Calculated properties

| Compound | Space group | Case | Method | Remark | Surface energy σ [J/m2] |
|---|---|---|---|---|---|
| NiCoLa4 (100) | Pmc2_1 | no spin | r2SCAN | - | 0.78 |
| As4Te3Se3 | R3m | (10-14) surface | r2SCAN+D4 | - | 0.32 |
| CuBe2GaS4 | I-4 | (102) surface | r2SCAN | - | 0.63 |
| In6HgTe4 (-111) | P-1 | - | r2SCAN+rVV10 | - | 0.36 |
| KNdC2O6 (101) | Pmn2_1 | - | r2SCAN | - | 0.46 |
| Sb3AsTe6 | P21/m | (20-5) surface | r2SCAN+D4 | may be polar | 0.18 |
| ordered Mg0.4Cd0.6Se (530) | Cmc2_1 | - | r2SCAN | - | 0.40 |
| Sr2Si5N8 (11-1) | Cc | - | r2SCAN+rVV10 | may be polar | 2.16 |
| HfCrB4 | Cmmm | (010) surface | r2SCAN | - | 2.73 |
| Pb2PtO6 | P42/mnm | (101) surface | r2SCAN | - | 1.15 |
| TaGe (111) | P2_13 | - | r2SCAN | - | 2.11 |
| Mn2YGe2 (112) | I4/mmm | - | r2SCAN | - | 1.25 |
| Cd2SnGeP4 | I-4 | (110) surface | r2SCAN | - | 0.71 |
| Mg3SeS2 (01-11) | P-3m1 | - | r2SCAN+rVV10 | - | 0.76 |
| Pd5GeSb (0001) | P6_3cm | - | r2SCAN | - | 1.21 |
| Mg2In7 | C2/m | (310) surface | r2SCAN | - | 0.40 |